Calculated properties

- MoSiC2 (R3m): SevenNet-0 (machine-learned potential) (remark: without LO-TO splitting) highest zone-center phonon 852 cm-1
- orthorhombic V-Co-Ga compound VCo4Ga3 (Cmcm): r2SCAN density 8.825 g/cm³, mean distance to the nearest neighbour 2.457 Å, lattice constant a 5.690 Å, lattice constant b 11.48 Å, lattice constant c 5.712 Å
- trigonal Ni-Cu-Sn compound Ni4Cu5Sn3 (P3m1), +1% biaxial strain in the (11-20) plane: HSE06 calculated band gap 0.00 eV
- Fe2CoPd (Cmmm), +0.5% biaxial strain in the (001) plane: r2SCAN magnetic moment 1.99 μB/atom
- monoclinic Ni2Hf3Si3Ge (Cm): HSE06 formation energy -0.78 eV/atom
- rhombohedral SnPb4S2Se3 (R-3m), +2% biaxial strain in the (0001) plane: PBEsol energy relative to the unstrained cell 4.970 meV/atom, mean in-plane stress, positive in tension 1.481 GPa
- AuZnI3 (C2/m): LDA (remark: doubtful: the cell's symmetry or starting geometry may have kept it from a lower structure) calculated smallest direct gap 0.682 eV
- Ni2CuSn (P4/mmm): PBEsol density of states within about 0.2 eV of the Fermi level 0.544 states/eV per atom, mean Fermi velocity 4.704 10⁵ m/s, shear modulus (Hill average) 67.79 GPa, Young's modulus (Hill average) 179.8 GPa, elastic constant C11 239.9 GPa, elastic constant C12 129.6 GPa
- orthorhombic hafnium oxide HfO2 (Pmn21), +3.38% shear strain between [100] and [010]: PBEsol (remark: doubtful) hole mass (harmonic mean over directions) 3.384 m_e
- IrCo2Pt2 (P4/n): MACE-MPA-0 (machine-learned potential) shear modulus (Hill average) 110.8 GPa, Young's modulus (Hill average) 290.7 GPa, elastic constant C11 401.5 GPa, elastic constant C12 183.8 GPa, elastic constant C13 201.7 GPa, elastic constant C33 338.2 GPa
- tetragonal lithium strontium gold oxide LiSr2AuO4 (P4/mmm): mBJ hole mass (harmonic mean over directions) 1.532 m_e
- hexagonal gold copper iron oxide AuCuFe2O4 (P-6m2), +2.4% biaxial strain in the (0001) plane: PBEsol (remark: doubtful: it relaxed to a cell whose proportions differ from the given one's by over 8%) magnetic moment 0.25 μB/atom
- cubic uranium iridium antimonide UIrSb (F-43m): r2SCAN magnetic moment 0.67 μB/atom
- Sc2IrCoGa4 (Amm2), -2% biaxial strain in the (001) plane: PBEsol volume 15.5 Å³/atom
- monoclinic Al2TeS4 (C2/m), +4.5% shear strain between [010] and [100]: HSE06+D3 calculated smallest direct gap 2.648 eV, hole mass (harmonic mean over directions) 0.963 m_e, energy relative to the unstrained cell 0.467 meV/atom, shear stress 0.134 GPa
- SrMg5P4 (P-3m1): mTASK calculated smallest direct gap 3.370 eV
- CaBaTi2O6 (P4mm): r2SCAN (remark: doubtful) mean distance to the nearest neighbour 2.053 Å, lattice constant c 7.980 Å
- tetragonal calcium iridium zinc carbide Ca2IrZnC (P4/mmm), at 15 GPa: PET-OMat-S (machine-learned potential) volume 17.1 Å³/atom
- trigonal NiLaO6I (P312): HSE06 formation energy -1.59 eV/atom
- BaCoZn3 (Pm-3m): r2SCAN volume 21.1 Å³/atom
- monoclinic ordered K2Cd0.5Zn0.5Sn (C2/m), C2/m order with 33% unlike pairs: r2SCAN density 3.237 g/cm³, mean distance to the nearest neighbour 3.183 Å, lattice constant a 15.24 Å, lattice constant b 10.88 Å, lattice constant c 10.63 Å, β of the conventional cell 93.94 °
- tetragonal Zr4NO (I41md), -3% uniaxial strain along [001], other dimensions held: PBEsol energy relative to the unstrained cell 16.42 meV/atom, uniaxial stress, positive in tension -11.23 GPa
- trigonal ordered Ba1.5Ca0.5GeO4 (P-3m1): r²SCAN0 calculated smallest direct gap 7.203 eV
- hexagonal ordered Ge0.5Sn0.5Se0.5Te0.5 (P63mc): rev-vdW-DF2 (remark: doubtful: the gap is so narrow that the bands may be inverted) hole mass (harmonic mean over directions) 0.412 m_e
- hexagonal cesium scandium sulfide CsScS2 (P63/mmc), at 2 GPa: HSE06 calculated smallest direct gap 3.634 eV
- triclinic ordered Ta1.5Nb0.5SnSe6 (P1): PBEsol (remark: doubtful: the gap is so narrow that the bands may be crossed or inverted) calculated smallest direct gap 0.131 eV
- monoclinic C14H4S12 (P21): r²SCAN+D4 hole mass (harmonic mean over directions) 1.208 m_e
- orthorhombic Zn2MgSSe2 (Imm2): HSE06 volume 23.0 Å³/atom
- rhombohedral TaAg3SSe3 (R3m), +2% biaxial strain in the (11-20) plane: DD-RSH-CAM calculated band gap 3.18 eV
- rhombohedral CuSb2PtO6 (R3): r2SCAN density of states within about 0.2 eV of the Fermi level 0.518 states/eV per atom
- cubic magnesium scandium oxide Mg2Sc6O (Fm-3m): revTPSS density of states within about 0.2 eV of the Fermi level 1.051 states/eV per atom
- KNa2Bi (Pmmn): PBEsol formation energy -0.38 eV/atom